DFT results

formula  space group  system  expt.  functional  remark  result
β-MoSi₂  P6₂22, No. 180  B at the Si position (B_Si), 1 in 18  -  r2SCAN  -  ΔE_sub 1.26 eV
Nb6GaGe  Pm-3  -  -  r2SCAN+rVV10  -  electronic density of states near the Fermi level (within about 0.4 eV) 1.101 states/eV per atom
In₂CO  R3m, No. 160  -  -  PBE  -  volume 17.1 Å3/atom
SnGeO4  Cmmm  (100) surface, 12.9 Å film  -  PBE0@PBE  -  ionisation energy 9.73 eV
TiV₃Pd₄Si₄  Pm, No. 6  -  -  PBEsol  -  electronic density of states near the Fermi level (within about 0.4 eV) 0.713 states/eV per atom; spin polarization near the Fermi level 20.49 %; maximum spin magnetic moment on a single atom 0.792 Bohr magnetons
BiSbSe₃  R3m, No. 160  nanosheet, 1 layer  -  LDA  -  ionisation energy 5.85 eV
Ag  -  (111) slab, about 9 Å thick  -  PBEsol  -  unit-cell parameter a 2.864 Å; ⟨dNN⟩ 2.848 Å; separation of the outermost nuclei along the surface normal 6.960 Å
Sn2Pt2Se3S5  -  sheet  -  PBE  -  alloy formation energy referenced to the corresponding SnPtS₄ and SnPtSe₄ sheets 16.40 meV/atom
CsCrF₄  P6̄2m, No. 189  -  -  PBE  -  net magnetic moment μ 0.50 μ_B/atom
InGa₃As₃Sb  Cm, No. 8  C at the As position (C_As) (next to 2 Ga and 2 In), 5.56% C  -  PBEsol  -  unit-cell parameter a 13.65 Å; unit-cell parameter b 4.114 Å; c-axis lattice parameter 7.170 Å; average distance from the dopant site to its 4 nearest neighbors 2.096 Å; volume change per atom -2.601 %
TiSnS4  -  sheet  -  r2SCAN+rVV10  -  theoretical bandgap 0.38 eV
orthorhombic PdSi  -  (010) facet, 6.9 Å film  -  PBEsol  -  ⟨dNN⟩ 2.375 Å; height difference between the highest and lowest nuclei in the film 4.938 Å; separation of the closest pair of atoms 2.348 Å
In₃Sb₃SeTe₅S₃  Cm, No. 8  -  -  MS2  doubtful: it includes the strain energy of another functional's geometry  formation energy referenced to the Cm phases of In₃Sb₃SeTe₈ and In₃Sb₃SeS₈ 23.47 meV/atom
Sn₂SiGe₃  P3m1, No. 156  neutral Ge self-interstitial (Geᵢ), 24-atom cell  -  PBEsol  -  largest host-atom relaxation distance 1.661 Å
Ga₃AlP₂As₂  Cm, No. 8  (010) facet, 7.9 Å film  -  revPBE  doubtful: it includes the strain energy of another functional's geometry  surface formation energy 0.56 J/m²
MgO  -  (110) facet, 8.9 Å film  MgO (Fm-3m): ionisation energy = 6.7 eV (MIES)  PBEsol  -  ionisation energy 4.70 eV
kyanite (Al₂SiO₅)  -  neutral vacancy on the O sublattice (V_O) (site 9 of 10), 32-atom cell, from the pure elements  -  MACE-MPA-0 (machine-learned potential)  -  ΔEf 6.60 eV
CoSi  Pnma  -  -  PBE  -  electronic density of states near the Fermi level (within about 0.4 eV) 0.533 states/eV per atom
PdSbTe  P213  (001) surface, 10.0 Å film  -  PBE  -  electronic density of states near the Fermi level (within about 0.2 eV) 0.422 states/eV per atom
ilmenite LiNbO₃  -  (101̄1) facet, 13.0 Å film  -  rev-vdW-DF2  -  ionisation energy 7.69 eV
ilmenite CdSnO₃  R3̄, No. 148  (0001) facet, 15.0 Å film  -  PBE  doubtful: it includes the strain energy of another functional's geometry  surface formation energy 0.63 J/m²
HfZr  R3̄m, No. 166  (101̄0) facet, 5.4 Å film  -  PBEsol  -  electronic density of states near the Fermi level (within about 0.2 eV) 1.313 states/eV per atom
WMoSi₄  P4/mmm, No. 123  (101) facet, 11.9 Å film  -  PET-MAD-S 1.6 (machine-learned potential)  -  surface formation energy 2.35 J/m²
Hf₄Ni₇Ge₆  Im3̄m, No. 229  Pd at the Ni position (Pd_Ni) (6-fold site), 14.3% Pd  -  PBEsol  -  electronic density of states near the Fermi level (within about 0.4 eV) 0.717 states/eV per atom